Computed values

| crystal | functional | remark | segregation energy from its most stable site in bulk Mo (negative if bound) [eV] |
|---|---|---|---|
| Si diffusion along the Σ3 (110) twist grain boundary in bcc Mo | RPBE | the same calculation in r2SCAN missed its lab check | -0.13 |